Q: What does DFT-r2SCAN give for orthorhombic PbGeSn2Se3Te in Amm2 (remark: doubtful: it includes the strain energy of another functional's geometry)?
A: The energy relative to the composition-weighted average of Pb2Sn2Se3Te and Ge2Sn2Se3Te in their Amm2 forms is -5.673 meV per atom.